First-principles data

compound	case	functional	remark	result
loss of one H atom from adsorbed COOH to the Mo(110) surface, leaving CO2* and H*, at an oxygen precoverage of 10.7 atoms per nm²	slab cell with a surface area of 1.12 nm²	harmonic transition-state theory on r²SCAN+rVV10//rev-vdW-DF2	the same calculation in rev-vdW-DF2 missed its lab check on clean surfaces' barriers; the layer has a lower arrangement that the search missed; the barrier may be far too high, as the path may not begin at the reactant's lowest pose; the layer rearranges into a higher form than its reference, and a lower one may exist	decadic logarithm of the forward rate coefficient in s⁻¹ at 200 °C -4.7; decadic logarithm of the forward rate coefficient in s⁻¹ at 300 °C -1.6; decadic logarithm of the forward rate coefficient in s⁻¹ at 400 °C 0.5
reaction Ru(PhEt)(chd)* + O* → Ru(chd)* + cyclo[C(CH2CH3)(O)CHCHCHCHCH]* on Ru(0001) precovered with 7.5 O per nm²	1.59 nm² cell, PhEt: ethylbenzene, chd: 1,3-cyclohexadiene	harmonic transition-state theory on RPBE//rev-vdW-DF2	only an estimate, as no saddle converged; may be too fast, as any rise to the separated fragments isn't counted	log10 of the forward rate constant in site⁻¹ s⁻¹ at 200 °C and unit coverages -11.3; log10 of the forward rate constant in site⁻¹ s⁻¹ at 300 °C and unit coverages -7.0; log10 of the forward rate constant in site⁻¹ s⁻¹ at 400 °C and unit coverages -4.0
decomposition of surface-bound CCHCHCHCHC to 2 surface-bound CHCHC fragments on the Ir(111) facet	-	harmonic transition-state theory on rev-vdW-DF2	this method missed its lab check on barriers	decadic logarithm of the forward rate coefficient in s⁻¹ at 200 °C -2.9; decadic logarithm of the forward rate coefficient in s⁻¹ at 300 °C 0.0; decadic logarithm of the forward rate coefficient in s⁻¹ at 400 °C 2.1; log10 of the reverse reaction rate per site in s⁻¹ at unit coverages and 300 °C 3.5
the reaction CH3CH2C(O)CHCHC* → CH3CHC(O)CHCHC* + H* on Rh(211)	-	harmonic transition-state theory on RPBE//rev-vdW-DF2	-	decadic logarithm of the forward rate coefficient in s⁻¹ at 200 °C 9.3; decadic logarithm of the forward rate coefficient in s⁻¹ at 300 °C 10.0; decadic logarithm of the forward rate coefficient in s⁻¹ at 400 °C 10.5; log10 of the reverse reaction rate per site in s⁻¹ at unit coverages and 300 °C 7.9
the reaction Ta(NH3)I4* → TaI4* + NH3* on N-terminated ε-TaN(10-11)	-	harmonic transition-state theory on RPBE//rev-vdW-DF2	-	decadic logarithm of the forward rate coefficient in s⁻¹ at 200 °C 9.9; decadic logarithm of the forward rate coefficient in s⁻¹ at 300 °C 10.6; decadic logarithm of the forward rate coefficient in s⁻¹ at 400 °C 11.1; log10 of the reverse reaction rate per site in s⁻¹ at unit coverages and 300 °C 4.8
the reaction SiF3I* → SiF3* + I* on Si-terminated tetragonal MoSi2(112)	-	harmonic transition-state theory on RPBE//rev-vdW-DF2	the reactant is unbound in this method, so this means little	decadic logarithm of the forward rate coefficient in s⁻¹ at 200 °C 7.5; decadic logarithm of the forward rate coefficient in s⁻¹ at 300 °C 8.3; decadic logarithm of the forward rate coefficient in s⁻¹ at 400 °C 8.9
the reaction Al(CH3CH(CH2)CH3)2I* → Al(CH3CH(CH2)CH3)I* + CH3CH(CH2)CH3* on Al-terminated Al3Ti(110)	-	harmonic transition-state theory on r²SCAN+rVV10//rev-vdW-DF2	the same calculation in rev-vdW-DF2 missed its lab check on barriers; no saddle, as the path falls straight to the products	decadic logarithm of the forward rate coefficient in s⁻¹ at 200 °C 13.0; decadic logarithm of the forward rate coefficient in s⁻¹ at 300 °C 13.1; decadic logarithm of the forward rate coefficient in s⁻¹ at 400 °C 13.1; log10 of the reverse reaction rate per site in s⁻¹ at unit coverages and 300 °C 10.2; log10 of the reaction probability per incident gas molecule at 300 °C 0.0
loss of one H atom from adsorbed CH3N(C)CH2C to the Ni(111) surface, leaving CH3N(C)CHC* and H*	-	harmonic transition-state theory on RPBE//rev-vdW-DF2	-	decadic logarithm of the forward rate coefficient in s⁻¹ at 200 °C 2.0; decadic logarithm of the forward rate coefficient in s⁻¹ at 300 °C 3.9; decadic logarithm of the forward rate coefficient in s⁻¹ at 400 °C 5.2; log10 of the reverse reaction rate per site in s⁻¹ at unit coverages and 300 °C 3.3
elementary step SiF2CH3* → CH3* + SiF2* on Si-terminated RhSi(011) in the MnP structure (b < a < c setting)	-	harmonic transition-state theory on optB88-vdW//rev-vdW-DF2	the same calculation in rev-vdW-DF2 missed its lab check on barriers	decadic logarithm of the forward rate coefficient in s⁻¹ at 200 °C 5.7; decadic logarithm of the forward rate coefficient in s⁻¹ at 300 °C 6.9; decadic logarithm of the forward rate coefficient in s⁻¹ at 400 °C 7.7; log10 of the reverse reaction rate per site in s⁻¹ at unit coverages and 300 °C 2.5
splitting of chemisorbed OSiO into adsorbed SiO and an oxygen adatom on Si-terminated Mo3Si(110)	-	harmonic transition-state theory on optB88-vdW//rev-vdW-DF2	the same calculation in rev-vdW-DF2 missed its lab check on barriers	decadic logarithm of the forward rate coefficient in s⁻¹ at 200 °C 2.1; decadic logarithm of the forward rate coefficient in s⁻¹ at 300 °C 4.0; decadic logarithm of the forward rate coefficient in s⁻¹ at 400 °C 5.4; log10 of the reverse reaction rate per site in s⁻¹ at unit coverages and 300 °C 8.5
chlorination of Al(CH3)3* to Al(CH3)3Cl* by adsorbed scandocene chloride leaving Cp2Sc* on the Al/Sc-terminated (111) face of Al3Sc	-	harmonic transition-state theory on RPBE//rev-vdW-DF2	a lower path, on which other bonds change too, may exist; only an estimate, as no saddle converged	log10 of the forward rate constant in site⁻¹ s⁻¹ at 200 °C and unit coverages 5.2; log10 of the forward rate constant in site⁻¹ s⁻¹ at 300 °C and unit coverages 6.6; log10 of the forward rate constant in site⁻¹ s⁻¹ at 400 °C and unit coverages 7.5